Calculated properties

Calculations on Y$_2$TaMoCSi$_2$ in Cm with r2SCAN yield a mean distance from the Ta site to its first shell of neighbours of 2.062 Å. Calculations on TaNi3Si2 in C2/m with r2SCAN yield a mean distance from the Ta site to its first shell of neighbours of 2.877 Å.